Computed values

Σ3(111) boundary in copper containing an interstitial carbon impurity at site 1 | LDA (SIESTA, on a learned potential's structure, single-ζ) | specific resistance: 0.8617 fΩ m²
Σ3(110) twist grain boundary in Mo with S substituted at both the loose site and the tight site | LDA (SIESTA, on a learned potential's structure, single-ζ) | specific resistance: 0.8722 fΩ m²
a (10-11) grain boundary in Ru with C in hole 2 | LDA (SIESTA, unrelaxed, minimal basis) | specific resistance: 0.3538 fΩ m²
Σ9(221) grain boundary in Cu with substitutional S at the tight site | r2SCAN (our DFT code, on a learned potential's structure) | specific resistance: 0.6864 fΩ m²